Calculated properties

At the TASK level, C on O's site with added H near the interface of amorphous SiO2 on β-Ga2O3(-201) (3.2 Å into the β-Ga2O3 from interface 1) (remark: one site in one model; a metastable level in HSE06; includes a wider rearrangement of the stack; the same calculation in HSE06 missed its lab check) shows an ε(+4/+3) above the β-Ga2O3 valence band maximum of 0.61 eV and an ε(+3/+2) above the β-Ga2O3 valence band maximum of 2.70 eV.

At the hybrid DFT (HSE06) level, V_O + S near the interface of amorphous Al2O3 on beta-Ga2O3(-201) (1.1 Å into the a-Al2O3 from interface 1) (remark: one site in one model; the passivant doesn't stay bonded at the defect; includes a wider rearrangement of the stack; its depth differs with its charge; this method missed its lab check) shows an ε(+6/+4) above the β-Ga2O3 valence band maximum of 1.86 eV.